First-principles data

crystal  space group  system  theory  calculated E_gap [eV]  observed
beta-Si3N4  P63/m  +2% biaxial strain in the (10-10) plane  HSE06@PBE  5.32  unstrained Si3N4 (amorphous): band gap 5.0 eV (approximate value)